Simulation summary

Q: What does DFT (r2SCAN) give for spinel disodium molybdate?
A: The electronic dielectric permittivity ε_el (r2SCAN meta-GGA) is 2.81.

Task: estimate the DFT-PBE result for the Be1 Pt1(100) surface (space group P4/mmm, No. 123).
Answer: work function Φ 4.66 eV

Task: estimate the DFT-PBE result for B2 Ba1 Ir3 (space group P6/mmm, No. 191).
Answer: net magnetic moment μ 0.00 μ_B/atom

Q: What does VASP (PBEsol with hybrid band edges) give for SnS with dopant densities of 10^19.43 cm⁻³ for Na and 10^20.7 cm⁻³ for Ge after growth at 200 °C with anion share 1 (remark: an upper limit)?
A: The log₁₀ of the concentration of compensating charges in cm⁻³ is 12.

Task: estimate the DFT (r2SCAN) result for B4 Gd1 Nb1 (space group P6/mmm, No. 191).
Answer: volume 10.6 Å³/atom

Q: What does DFT (r2SCAN) give for Co2MnGe (space group Fm-3m)?
A: The calculated density is 8.87 g cm⁻³, the cohesive energy per atom is 4.40 eV per atom and the total density of states (TDOS) at E_F is 0.31 per eV per atom.

Task: estimate the DFT (r2SCAN) result for the Mg2 Pt1(001) surface (space group Fddd, No. 70).
Answer: E_surf 1.14 J m-2

Q: What does DFT (r2SCAN) give for bowieite (dirhodium trisulfide)?
A: The net magnetic moment μ is 0.00 μ_B/atom.

Task: estimate the DFT (r2SCAN) result for K2NiF4-type rubidium tetrafluorozincate.
Answer: area-weighted mean surface energy from the Wulff construction 0.27 J m-2, area fraction of the dominant facet family in the Wulff shape 56 %, flatness of the Wulff construction 2.24, equilibrium crystal shape (ECS) elongation 1, ECS sphericity 0.78 and E_f of a 5 nm nanoparticle -2.812 eV per atom

Q: What does DFT (r2SCAN) give for S4 Tl2 Zn3 (space group P-4m2, No. 115)?
A: The enthalpy of formation is -0.75 eV per atom.

Task: estimate the RPBE result for the As1 Co2 Ge1 Th1(001) surface (space group I4mm, No. 107).
Answer: DFT-RPBE adsorption energy E_ad of molecularly adsorbed N2 -0.56 eV

Q: What does our DFT code (PBEsol) give for Si: silicon with 1 Pt and 1 H added, structure 152a02?
A: The E − E_start is -0.50 eV.